Simulation summary

SevenNet-0 (machine-learned potential) predicts that a (112̄0) slab of Cd₃MgSeTe₃ in P3m1 (4.5 Å film) has an E_surf of 0.16 J/m^2.

HSE06 gives a (001) film of BiRuPb₂O₆ (about 8 Å thick (on the ordered crystal's own axes), with Sr for the outermost Pb) an ionization potential (IP) of 3.93 eV.

v2-sregTM gives Na incorporated on the Mg sublattice (Na_Mg) in orthorhombic MgSiN₂ (1 in 8) a total magnetic moment per cell of 1.001 μ_B and a maximum local spin moment of 0.238 μ_B.

HSE06 gives Mo₃Ge₂Si₄ in I4/mmm (remark: doubtful: it includes the strain energy of another functional's geometry) a formation enthalpy of -0.41 eV/atom.

r2SCAN+SOC gives a neutral Ir vacancy (Vac_Ir) in IrV₃ in Fm3̄m (32-atom cell) a DOS within ~0.4 eV of EF of 0.699 states/eV per atom.

r2SCAN predicts that Ga substituting for Al (site 2 of 3) in In2Al3P5 in Cm (1 in 9) has a ΔE_sub of 0.50 eV.

LDA predicts that a (100) slab of MgSeO₄ in I4̄ (5.4 Å film) has an E_surf of 0.43 J/m^2.

rev-vdW-DF2 gives a (100) slab of Zr₂HfN in Cmc2₁ (6.4 Å film) an electron work function of 3.37 eV.

HSE06 predicts that a (100) slab of AgPdF₄ in C2/m (7.1 Å film) (remark: doubtful: it includes the strain energy of another functional's geometry) has an E_surf of 0.04 J/m^2.

SG4 gives a (001) slab of Mo₃VNb in Cmcm (8.8 Å film) a DOS within ~0.2 eV of EF of 0.781 states/eV per atom.

HSE06 predicts that a neutral native Te interstitial (Teᵢ) in SnZr₃Te₈ in P6₃mc (24-atom cell) has a DOS within ~0.4 eV of EF of 0.189 states/eV per atom.

HSE06 predicts that a neutral K vacancy (V_K) (site 2 of 2) in SnK₂TeO₆ in R3 (40-atom cell, from the pure elements) (remark: doubtful: it includes the strain energy of another functional's geometry) has an E_form of 5.43 eV.

MS-PBEl gives Al₃MnV₁₂ in Pmmm a DOS within ~0.4 eV of EF of 1.109 states/eV per atom.

HISS gives a (0001) slab of Al₂CoFe₄ in R3̄m (5.8 Å film) a calculated band gap Eg of 0.00 eV.

r2SCAN gives In2Al2BAs5 in R3m a unit cell dimension a of 4.024 Å, a cell parameter along the c axis of 49.87 Å, a crystal density of 4.767 g/cc, a mean NN distance of 2.404 Å and a minimum distance between any two atoms of 2.076 Å.

r2SCAN predicts that a neutral He interstitial in Sr2MgIr4Ge3 in P-4m2 (30-atom cell) has a DOS within ~0.4 eV of EF of 0.346 states/eV per atom.